First-principles data

Task: estimate the r2SCAN meta-GGA result for Ta interstitial in a-WSi2 (relaxed from the largest voids, mean over sites) (remark: this method missed its lab check; a learned potential made the glass; single hops understate the barrier to diffusion).
Answer: lowest hopping barrier (single jump) 1.48 eV and saddle-point energy of the lowest-barrier hop relative to bulk Ta 1.00 eV

Task: estimate the RPBE on r2SCAN geometries result for Y interstitial in a-WN (relaxed from the largest voids, mean over sites) (remark: the same calculation in r2SCAN missed its lab check; a learned potential made the glass; other atoms move most in some hops; some hops don't start from their lowest state; the glass settled further at some sites; single hops understate the barrier to diffusion).
Answer: lowest hopping barrier (single jump) 1.71 eV and saddle-point energy of the lowest-barrier hop relative to bulk Y -0.55 eV